Simulation summary

Compound  Case  Theory  Remark  Result
Si–N bond cleavage by HF together with H3O⁺ in the silicon nitride cluster model Si(NH2)3-NHSi(NH2)3 in aqueous solution  3 additional explicit water molecules, 1 M preassociated etchant, associative pathway  LC-ωPBE-D3(BJ)/SMD//B3LYP-D4  this method missed its lab check; probably overstates the barrier, as another protonated group would leave first; ωB97M-V's Si-N barriers are far below those from measured etch rates  activation free energy at 25 °C (largest rise from the reactants or any earlier minimum) 54.7 kJ mol⁻¹; base-10 logarithm of the per-bond Eyring rate in s⁻¹ at 25 °C and a pre-associated etchant concentration of 1 mol L⁻¹ 3.2
cleavage of the Ge–O bond by HCl in water for the Ge(OH)2F-OGe(OH)3 cluster model of GeO2  3 additional explicit water molecules, 1 M preassociated etchant, associative pathway  LC-ωPBE-D3(BJ)/SMD//B3LYP-D4  this method missed its lab check  activation free energy at 25 °C (largest rise from the reactants or any earlier minimum) 32.9 kJ mol⁻¹; base-10 logarithm of the per-bond Eyring rate in s⁻¹ at 25 °C and a pre-associated etchant concentration of 1 mol L⁻¹ 7.0
the aqueous cleavage of the Si-N bond of Si(CH3)3-NHSiH3 (a cluster model of SiCN) by water  3 further explicit waters, in pure water, direct path with no adduct  PBE0-D3(BJ)/SMD//B3LYP-D4  this method missed its lab check; ωB97M-V's Si-N barriers are far below those from measured etch rates  activation free energy at 25 °C (largest rise from the reactants or any earlier minimum) 121.7 kJ mol⁻¹; lg(k/s⁻¹) per bond from Eyring theory in pure H2O at 25 °C -8.5
the aqueous cleavage of the Si-H bond of SiH2(SiH3)-H (a cluster model of silicon) by water  3 further explicit waters, in pure water, an alternative to the lowest path found, associative path  DLPNO-CCSD(T)/CBS//B3LYP-D4 plus ωB97M-V/SMD solvation  this method missed its lab check  activation free energy at 25 °C (largest rise from the reactants or any earlier minimum) 145.5 kJ mol⁻¹
the aqueous cleavage of the Si-Si bond of SiH(SiH3)F-SiH3 (a cluster model of silicon) by OH⁻  3 further explicit waters, etchant at 1 mol/L, associative path  DLPNO-CCSD(T)/CBS//B3LYP-D4 plus ωB97M-V/SMD solvation  this method missed its lab check; rough, as its top isn't a saddle  activation free energy at 25 °C (largest rise from the reactants or any earlier minimum) 42.2 kJ mol⁻¹; common logarithm of the transition-state theory (TST) rate per bond per second in 1 molar etchant at 25 °C 5.4
cleavage of the In–N bond by HCl in water for the In(OH)F(H2O)-NHIn(OH)2(H2O) cluster model of InN  3 extra explicit H2O, [preassociated etchant] = 1 M, via initial coordination of the entering group to the metal  LC-ωPBE-D3(BJ)/SMD//B3LYP-D4  this method missed its lab check; the metal has fewer neighbors than in many solids, so may react far more easily than its film; the metal may hold too few waters; ωB97M-V's barriers on metals are below measured ones; forms with a further bridge, which can be much lower, were left out  activation free energy at 25 °C (largest rise from the reactants or any earlier minimum) 72.1 kJ mol⁻¹; base-10 logarithm of the per-bond Eyring rate in s⁻¹ at 25 °C and a pre-associated etchant concentration of 1 mol L⁻¹ 0.2
reaction in which H2O2 oxidizes the Si-Si bond of the silicon model cluster Si(SiH3)(OH)2-SiH3 in water  3 extra explicit H2O, [etchant] = 1 M, multistep oxidation pathway  PBE0-D3(BJ)/SMD//B3LYP-D4  this method missed its lab check  activation free energy at 25 °C (largest rise from the reactants or any earlier minimum) 78.3 kJ mol⁻¹; common logarithm of the transition-state theory (TST) rate per bond per second in 1 molar etchant at 25 °C -0.9
aqueous cleavage of the Si-O bond of SiF-O at a corner of the cage Si4O6, whose other corners bear H (a cluster model of SiO2) by HF  3 extra explicit H2O, [etchant] = 1 M, associative pathway  r2SCAN-D4/SMD//B3LYP-D4  this method missed its lab check  activation free energy at 25 °C (largest rise from the reactants or any earlier minimum) 34.9 kJ mol⁻¹; common logarithm of the transition-state theory (TST) rate per bond per second in 1 molar etchant at 25 °C 6.7
the aqueous cleavage of the Ge-O bond of Ge(OH)3-OGe(OH)3 (a cluster model of GeO2) by H2O2 (keeping its O-O bond)  3 further explicit waters, etchant at 1 mol/L, associative path  ωB97M-V/SMD//B3LYP-D4  this method missed its lab check  activation free energy at 25 °C (largest rise from the reactants or any earlier minimum) 47.1 kJ mol⁻¹; common logarithm of the transition-state theory (TST) rate per bond per second in 1 molar etchant at 25 °C 4.5; log_10 of the second-order transition-state theory rate constant per bond in M⁻¹ s⁻¹ (25 °C, dilute limit) 4.5
aqueous cleavage of the Si-O bond of Si(C2H5)(OH)2-OSiH3 (a cluster model of a low-k film or a silane's monolayer) by water  +3 explicit H2O, pure H2O, associative  ωB97M-V/SMD//B3LYP-D4  this method missed its lab check  activation free energy at 25 °C (largest rise from the reactants or any earlier minimum) 110.9 kJ mol⁻¹; lg(k/s⁻¹) per bond from Eyring theory in pure H2O at 25 °C -6.6
the aqueous cleavage of the Si-N bond of Si(OH)3-NHSiH3 (a cluster model of silicon nitride) by water (helped by ethylenediamine)  3 further explicit waters, etchant at 1 mol/L, an alternative to the lowest path found, associative path  LC-ωPBE-D3(BJ)/SMD//B3LYP-D4  this method missed its lab check; ωB97M-V's Si-N barriers are far below those from measured etch rates  activation free energy at 25 °C (largest rise from the reactants or any earlier minimum) 68.9 kJ mol⁻¹
the aqueous cleavage of the Ti-O bond of Ti(OH)3-OTi(OH)3 (a cluster model of TiO2) by HF  3 further explicit waters, etchant at 1 mol/L, a path on which the metal first binds the new group  r2SCAN-D4/SMD//B3LYP-D4  this method missed its lab check; the metal has fewer neighbors than in many solids, so may react far more easily than its film; the metal may hold too few waters; ωB97M-V's barriers on metals are below measured ones; forms with a further bridge, which can be much lower, were left out  activation free energy at 25 °C (largest rise from the reactants or any earlier minimum) 42.7 kJ mol⁻¹; common logarithm of the transition-state theory (TST) rate per bond per second in 1 molar etchant at 25 °C 5.3
the aqueous cleavage of the Ge-Ge bond of GeH(OH)2-GeH3 (a cluster model of germanium) by HF2⁻  3 further explicit waters, etchant at 1 mol/L, associative path  r2SCAN-D4/SMD//B3LYP-D4  this method missed its lab check; ωB97M-V's barriers for Ge and SiGe are far above those from measured etch rates  activation free energy at 25 °C (largest rise from the reactants or any earlier minimum) 111.3 kJ mol⁻¹; common logarithm of the transition-state theory (TST) rate per bond per second in 1 molar etchant at 25 °C -6.7
aqueous cleavage of the Si-O bond of Si(OH)3-OCH3 (a cluster model of deposited SiO2) by HF with H3O⁺  3 additional explicit water molecules, 1 M preassociated etchant, associative pathway  PBE0-D3(BJ)/SMD//B3LYP-D4  this method missed its lab check  activation free energy at 25 °C (largest rise from the reactants or any earlier minimum) 59.2 kJ mol⁻¹; base-10 logarithm of the per-bond Eyring rate in s⁻¹ at 25 °C and a pre-associated etchant concentration of 1 mol L⁻¹ 2.4
the aqueous cleavage of the Ge-Si bond of GeH-Si at a corner of a ten-atom cage cut from silicon and capped with H, as on a (111) face, with Si elsewhere (a cluster model of SiGe) by water  3 further explicit waters, in pure water, direct path with no adduct  ωB97M-V/SMD//B3LYP-D4  this method missed its lab check; ωB97M-V's barriers for Ge and SiGe are far above those from measured etch rates  activation free energy at 25 °C (largest rise from the reactants or any earlier minimum) 195.2 kJ mol⁻¹; lg(k/s⁻¹) per bond from Eyring theory in pure H2O at 25 °C -21.4
the aqueous cleavage of the Ge-H bond of Ge(GeH3)2F-H (a cluster model of germanium) by OH⁻  3 further explicit waters, etchant at 1 mol/L, associative path  r2SCAN-D4/SMD//B3LYP-D4  this method missed its lab check; rough, as its top isn't a saddle; ωB97M-V's barriers for Ge and SiGe are far above those from measured etch rates  activation free energy at 25 °C (largest rise from the reactants or any earlier minimum) 89.4 kJ mol⁻¹; common logarithm of the transition-state theory (TST) rate per bond per second in 1 molar etchant at 25 °C -2.9
aqueous-phase reaction Si(OH)3-SiH3 + HF in the presence of HCl (Si–Si cleavage, Si cluster model)  3 additional explicit water molecules, 1 M preassociated etchant, associative pathway  ωB97M-V/C-PCM//B3LYP-D4  this method missed its lab check  activation free energy at 25 °C (largest rise from the reactants or any earlier minimum) 107.0 kJ mol⁻¹; base-10 logarithm of the per-bond Eyring rate in s⁻¹ at 25 °C and a pre-associated etchant concentration of 1 mol L⁻¹ -6.0
the aqueous oxidation of the Si-Si bond of SiH2(OH)-SiH2SiH3 (a cluster model of silicon) by HO2⁻  3 further explicit waters, etchant at 1 mol/L, multistep oxidation  DLPNO-CCSD(T)/CBS//B3LYP-D4 plus ωB97M-V/SMD solvation  this method missed its lab check  activation free energy at 25 °C (largest rise from the reactants or any earlier minimum) 28.0 kJ mol⁻¹; common logarithm of the transition-state theory (TST) rate per bond per second in 1 molar etchant at 25 °C 7.9
breaking of the Si-N bond by F⁻(aq) in silicon nitride modeled as the cluster SiF3-NHSiH3  1 further explicit water, etchant at 1 mol/L, associative path  PBE0-D3(BJ)/SMD//B3LYP-D4  this method missed its lab check; another path, with a much lower barrier, may be taken instead; with so few waters the separated reactants lie too high, so the etchant seems too reactive; ωB97M-V's Si-N barriers are far below those from measured etch rates  activation free energy at 25 °C (largest rise from the reactants or any earlier minimum) 66.6 kJ mol⁻¹; common logarithm of the transition-state theory (TST) rate per bond per second in 1 molar etchant at 25 °C 1.1
the aqueous cleavage of the Si-H bond of Si(OSiH3)(SiH3)(OH)-H (a cluster model of silicon with oxygen) by OH⁻  3 further explicit waters, etchant at 1 mol/L, an alternative to the lowest path found, associative path  ωB97M-V/SMD//B3LYP-D4  this method missed its lab check  activation free energy at 25 °C (largest rise from the reactants or any earlier minimum) 45.0 kJ mol⁻¹
aqueous oxidation of the Si-Si bond of SiH-Si under the dimer of a nine-atom cage cut from Si(100) and capped with H (a cluster model of silicon) by HO2⁻  3 additional explicit water molecules, 1 M etchant, stepwise oxidation, alternative to the lowest pathway found  PBE0-D3(BJ)/SMD//B3LYP-D4  this method missed its lab check  activation free energy at 25 °C (largest rise from the reactants or any earlier minimum) 42.0 kJ mol⁻¹
HF-promoted aqueous Ge-Ge hydrolysis in germanium modeled as the Ge(GeH3)(OH)2-GeH3 cluster  microsolvated by 3 extra waters, 1 mol/L etchant, direct reaction without forming an adduct, not the most favorable path found  ωB97M-V/C-PCM//B3LYP-D4  this method missed its lab check; ωB97M-V's barriers for Ge and SiGe are far above those from measured etch rates  activation free energy at 25 °C (largest rise from the reactants or any earlier minimum) 163.5 kJ mol⁻¹
Si(SiH3)2(OH)-SiH3 + HO2⁻ reaction in water (Si–Si bond oxidation, silicon cluster model)  no further explicit waters, etchant at 1 mol/L, an alternative to the lowest path found, multistep oxidation  PBE0-D3(BJ)/SMD//B3LYP-D4  this method missed its lab check; rough, as a constrained structure stands in for a saddle; with so few waters the separated reactants lie too high, so the etchant seems too reactive  activation free energy at 25 °C (largest rise from the reactants or any earlier minimum) 51.8 kJ mol⁻¹
the aqueous cleavage of the Si-N bond of Si(NH2)3-N(SiH3)2 (a cluster model of silicon nitride) by HF with H3PO4  3 further explicit waters, etchant at 1 mol/L, its parts already together, an alternative to the lowest path found, associative path  PBE0-D3(BJ)/SMD//B3LYP-D4  this method missed its lab check; ωB97M-V's Si-N barriers are far below those from measured etch rates  activation free energy at 25 °C (largest rise from the reactants or any earlier minimum) 123.8 kJ mol⁻¹
the aqueous cleavage of the Si-O bond of Si(CH3)(OH)2-OSiH3 (a cluster model of a low-k organosilicate) by water (helped by H3PO4)  3 further explicit waters, etchant at 1 mol/L, an alternative to the lowest path found, direct path with no adduct  LC-ωPBE-D3(BJ)/SMD//B3LYP-D4  this method missed its lab check  activation free energy at 25 °C (largest rise from the reactants or any earlier minimum) 100.7 kJ mol⁻¹
aqueous cleavage of the Si-N bond of Si(OH)3-N(SiH3)2 (a cluster model of silicon nitride) by NH2OH (by its O)  3 extra explicit H2O, [etchant] = 1 M, associative pathway  r2SCAN-D4/SMD//B3LYP-D4  this method missed its lab check; ωB97M-V's Si-N barriers are far below those from measured etch rates  activation free energy at 25 °C (largest rise from the reactants or any earlier minimum) 69.1 kJ mol⁻¹; common logarithm of the transition-state theory (TST) rate per bond per second in 1 molar etchant at 25 °C 0.7
cleavage of the In–As bond by HF in water for the InCl2(H2O)-AsH2 cluster model of InAs  with 3 extra explicit water molecules and 1 M etchant, route where the new group first attaches to the metal  ωB97M-V/SMD//B3LYP-D4  this method missed its lab check; the metal has fewer neighbors than in many solids, so may react far more easily than its film; the metal may hold too few waters; ωB97M-V's barriers on metals are below measured ones  activation free energy at 25 °C (largest rise from the reactants or any earlier minimum) 69.1 kJ mol⁻¹; common logarithm of the transition-state theory (TST) rate per bond per second in 1 molar etchant at 25 °C 0.7
the aqueous cleavage of the Ge-O bond of Ge(GeH3)3-OH (a cluster model of germanium) by H3PO4  3 further explicit waters, etchant at 1 mol/L, associative path  ωB97M-V/SMD//B3LYP-D4  this method missed its lab check; rough, as its top isn't a saddle  activation free energy at 25 °C (largest rise from the reactants or any earlier minimum) 49.1 kJ mol⁻¹; common logarithm of the transition-state theory (TST) rate per bond per second in 1 molar etchant at 25 °C 4.2; log_10 of the second-order transition-state theory rate constant per bond in M⁻¹ s⁻¹ (25 °C, dilute limit) 4.2
Si-Si oxidation in Si(OH)3-SiH3 (Si cluster model) by aqueous H2O2 + HF  3 further explicit waters, etchant at 1 mol/L, its parts already together, an alternative to the lowest path found, multistep oxidation  LC-ωPBE-D3(BJ)/SMD//B3LYP-D4  this method missed its lab check  activation free energy at 25 °C (largest rise from the reactants or any earlier minimum) 125.8 kJ mol⁻¹
H2SO4-promoted Si–N hydrolysis of the silicon nitride model cluster Si(NH2)2(OH)-NHSiH3 in water  3 additional explicit water molecules, 1 M preassociated etchant, associative pathway  ωB97M-V/C-PCM//B3LYP-D4  this method missed its lab check; probably overstates the barrier, as another protonated group would leave first; ωB97M-V's Si-N barriers are far below those from measured etch rates  activation free energy at 25 °C (largest rise from the reactants or any earlier minimum) 45.2 kJ mol⁻¹; base-10 logarithm of the per-bond Eyring rate in s⁻¹ at 25 °C and a pre-associated etchant concentration of 1 mol L⁻¹ 4.9
cleavage of the Si–O bond by HCl in water for the Si(OSiH3)2F-OSiH3 cluster model of SiO2  extra explicit H2O: 3, etchant: 1 M and preassociated, path: direct, adduct-free, not the lowest found  LC-ωPBE-D3(BJ)/SMD//B3LYP-D4  this method missed its lab check  activation free energy at 25 °C (largest rise from the reactants or any earlier minimum) 90.1 kJ mol⁻¹
the aqueous cleavage of the Si-Si bond of Si(SiH3)(SnH3)(OH)-SiH3 (a cluster model of SiGeSn) by water  3 further explicit waters, in pure water, direct path with no adduct  r2SCAN-D4/SMD//B3LYP-D4  this method missed its lab check  activation free energy at 25 °C (largest rise from the reactants or any earlier minimum) 113.5 kJ mol⁻¹; lg(k/s⁻¹) per bond from Eyring theory in pure H2O at 25 °C -7.1